Calculated properties

When Ti₄MoC₄N in R3̄m is calculated with DFT-r2SCAN, the average interband ε₂ between 800 and 2500 nm is 32.
When LaYMg₂ in Fm3̄m is calculated with DFT-r2SCAN, the average interband ε₂ between 800 and 2500 nm is 27.